DFT results

Calculations on Re substituting for In (Re_In) in indium(III) arsenide (3.7% Re substitution) with GGA-PBEsol (remark: doubtful) yield a net spin magnetization integrated over the cell of 0.491 μ_B and a maximum spin magnetic moment on a single atom of 0.147 μ_B. With GGA-PBEsol, we obtain for O substituting for N (O_N) in rhombohedral HfZr2N in R-3m, No. 166 (substituted fraction x = 1/7) a substitution energy E_sub of -1.51 eV. Calculations on hexagonal Ag3In in P63/mmc, No. 194 with HSE (remark: doubtful: it includes the strain energy of another functional's geometry) yield a heat of formation of -0.08 eV per atom. Calculations on Li substituting for Si (Li_Si) (site 3 of 5) in 15R-silicon carbide in R3m, No. 160 (substituted fraction x = 1/35) with HSE yield a substitution energy E_sub of 6.11 eV. Calculations on tetragonal Ti4Nb4Zn in I4/mmm, No. 139 with PET-MAD-S 1.6 (machine-learned potential) yield a shear modulus (VRH average) of 31.42 GPa, a modulus of elasticity (Hill average) of 86.80 GPa, an elastic stiffness constant C11 of 153.9 GPa, an elastic stiffness constant C12 of 101.7 GPa, an elastic stiffness constant C13 of 107.8 GPa and an elastic stiffness constant C33 of 156.9 GPa. With MACE-MPA-0 (machine-learned potential), we obtain for Zr3Re8Al in P3m1 a B0 of 262 GPa. Calculations on Mg substituting for Li in LiRuO3 in R-3c (1 in 8) with r2SCAN+SOC (remark: doubtful: a missing or small moment may come from starting with too little spin, or none) yield a density of states within about 0.4 eV of the Fermi energy of 0.602 states/eV per atom. With HSE, we obtain for Ni substituting for Si (Ni_Si) (site 2 of 2) in alpha-strontium metasilicate (substituted fraction x = 1/6) a lattice parameter a of 12.53 Å, a unit-cell parameter b of 7.241 Å, a cell parameter along the c axis of 10.85 Å, an avg. dopant–NN distance (4 neighbors) of 1.784 Å and a change in cell volume per atom of 1.536 %. With PET-OMat-S (machine-learned potential), we obtain for monoclinic Si4GeCSn2 in Pm, No. 6 (remark: doubtful: the cell and its end members may not have kept one structure) a formation energy referenced to the P2/m phases of Si2GeSn and Si2CSn of 61.93 meV/atom. Calculations on the (001) surface of Ti6CoCu5 in C2/m (12.6 Å film) with r²SCAN yield a density of states within about 0.2 eV of the Fermi energy of 0.796 states/eV per atom, a spin polarization near the Fermi level of 29.33 % and a maximum spin magnetic moment on a single atom of 1.519 μ_B. With GGA-PBEsol, we obtain for N substituting for O (N_O) (site 2 of 4) in monoclinic Ti3SnO8 in P2, No. 3 (substituted fraction x = 1/32) a substitution energy E_sub of 5.09 eV. With LDA, we obtain for a (100) slab of tetragonal AgIn5Sb in I4mm, No. 107 (6.6-Å-thick slab) (remark: doubtful: the cells may differ in a second way, such as a distortion that only some of them made, so their differences needn't come from the stated change) a workfunction of 4.00 eV. With r²SCAN, we obtain for Sn substituting for Al (Sn_Al) (15-fold site) in triclinic Fe3Al2Si3 in P-1, No. 2 (substituted fraction x = 1/8) (remark: doubtful) a calculated ε(lowest unoccupied) − ε(highest occupied) of 0.095 eV. With HSE, we obtain for a (11-20) slab of rhombohedral KAcSeTe in R3m, No. 160 (4.6-Å-thick slab) an average nearest-neighbor distance of 3.054 Å, a slab thickness d between the centres of the outermost atoms of 2.834 Å and a minimum interatomic distance of 2.901 Å. Calculations on the (001) surface of NiGe in P4/nmm (19.2 Å film) with HSE yield a workfunction of 4.67 eV. Calculations on rhombohedral SrNiGe2 in R-3m, No. 166 with HSE yield a density of states within about 0.2 eV of the Fermi energy of 0.254 states/eV per atom and an average vF of 8.322 10⁵ m/s.